Computed values

Crystal  Space group  System  Functional  Remark  Result
SrTeO3  P21/c  -  DFT (r2SCAN)  -  specific heat at constant volume at 298 K 0.386 J/(g K)
Ba2LaSbO6  Fm-3m  -  DFT (r2SCAN)  has imaginary modes  high-frequency relative permittivity 4.00; RI 2.00; birefringence Δn 0.000; reflectivity below the band gap 0.111; α_e 19.4 Å³ per formula unit; maximum polar LO phonon wavenumber 706 cm-1
Tb2Mg  I4/mmm  -  DFT (r2SCAN)  -  cell volume per atom 29.3 A^3/atom
2H-WSe2  P63/mmc  at a temperature of 600 K  r2SCAN+rVV10  -  Λ_median of heat-carrying phonons 68 nm; κ-weighted median phonon speed 2.6 km/s; median relaxation time τ of the heat carriers 23 ps
Ca4Bi2O  I4/mmm  -  r2SCAN+rVV10  -  maximum phonon frequency 410 cm-1; highest zone-centre LO frequency 374 cm-1; average phonon wavenumber 161 cm-1; T_D derived from the average phonon frequency 309 K; width of the largest phonon bandgap 0 cm-1; phonon zero-point energy E_ZP 30.0 meV atom⁻¹
MgTe  R-3m  -  hybrid DFT (HSE06)  -  high-frequency relative permittivity 4.99; RI 2.23; birefringence Δn 0.106; reflectivity below the band gap 0.145; α_e 9.01 Å³ per formula unit
LiCu2BP2O8(OH)2  C2/c  -  DFT (r2SCAN)  -  phonon contribution to the Helmholtz free energy (T = 50 K) 119 meV atom⁻¹; phonon contribution to the Helmholtz free energy (T = 100 K) 118 meV atom⁻¹; phonon contribution to the Helmholtz free energy (T = 200 K) 111 meV atom⁻¹; phonon contribution to the Helmholtz free energy (T = 298 K) 99 meV atom⁻¹; phonon contribution to the Helmholtz free energy (T = 600 K) 34 meV atom⁻¹; phonon contribution to the Helmholtz free energy (T = 1000 K) -102 meV atom⁻¹
LiNb3O8  Cm  -  DFT (r2SCAN)  -  Li phonon band center 321 cm-1; Nb phonon band center 252 cm-1; O phonon band center 424 cm-1